Simulation summary

Compound; Space group; Method; Rigidity modulus [GPa]; E [GPa]; Poisson ratio; Mass density [g/cm3]; Bulk modulus under hydrostatic loading [GPa]; Elastic anisotropy (universal index)
Na3Fe2(PO4)3; C2/c; r²SCAN+U; 55.8; 143; 0.28; 3.25; 104; 0.22